DFT results

With optB88-vdW, we obtain for the (110) Fe₄Pd₅ surface [No. 139] (11.3 Å thick film) a density of states within about 0.2 eV of the Fermi level of 0.956 states/eV per atom, a spin polarisation near the Fermi level of -71.23 % and a largest spin moment on one atom of 3.137 μB.
With MACE-MPA-0 (machine-learned potential), we obtain for Lu₆In₂O [No. 225] an energy of formation of -0.91 eV per atom.
Calculations on P substituting for S (site 2 of 4) in Mg2Cd3S4Se [Imm2] (1 in 20) with r²SCAN yield a net spin moment of the cell of 1 μB and a largest spin moment on one atom of 0.400 μB.
Calculations on NaCu3ZrTe2S2 [Cmm2] with LDA yield a volume of 22.0 Å³ per atom.
With HSE06, we obtain for the (100) Mn₄Co₃Ni surface [No. 139] (4.0 Å thick film) a net moment of 2.88 μB per atom.
With LDA, we obtain for Mg₂ZrAgAuGa₂ [No. 10] a reflectance at 589 nm of 50.30 %, a refractive index at 589 nm of 3.406, a refractive index at 193 nm of 0.899 and an extinction coefficient at 193 nm of 1.839.
Calculations on neutral antisite Sc on the Pd sublattice in Sc₄RhPt₂Pd [No. 166] (32-atom cell, chemical potentials of the pure elements) with HSE06 (remark: doubtful: it includes the strain energy of another functional's geometry) yield a defect formation energy of 2.64 eV.
With r²SCAN, we obtain for a neutral H interstitial in Zr3Ru2Si4 [C2/m] (27-atom cell) a largest shift of a host atom of 0.114 Å.
With LC-ωPBE, we obtain for Pd replacing Cu in CuMoO₄-III [No. 2] (substituted fraction x = 1/4) (remark: not the ground state; doubtful: the moment doesn't fit the electron count, so bands are partly filled on this k-mesh) a theoretical widest gap near the Fermi level of 1.500 eV, a theoretical gap between filled and empty levels of 0.000 eV, a net spin moment of the cell of 2 μB and a largest spin moment on one atom of 0.751 μB.
Calculations on the (010) AgIn₂SbTe₂ surface [No. 36] (11.8 Å thick film) with HSE06 yield an ionization potential of 5.15 eV.
With PBEsol, we obtain for the (110) CaMgAu₂ surface [No. 123] (7.2 Å thick film) a work function of 3.39 eV.
With MS0, we obtain for Ag₂Ga₂SeTe₃ [No. 5] a hole mass (harmonic mean over directions) of 0.130 m_e.